Simulation summary

r2SCAN run on amorphous InGaZnO4 of low density (4.75 g/cm³), Zn atom (bonded to 4 O; 3.82 Å from the defect) at an O vacancy (charge +2; the missing O was bonded to 2 In, 1 Ga and 1 Zn; nearest metals Ga at 2.1 Å, In at 2.2 Å, In at 2.7 Å, Zn at 2.9 Å and Ga at 3.1 Å) (remark: not checked against measurements; a learned potential made the glass; includes a lasting rearrangement of the glass; without the cell's charged background, about 0.2 eV higher per unit of positive charge; with the core hole its sign may differ) finished: initial-state chemical shift of the Zn 1s binding energy from its mean in the defect-free film = 0.27 eV, initial-state chemical shift of the Zn 1s XPS binding energy from the same atom's defect-free value = 0.47 eV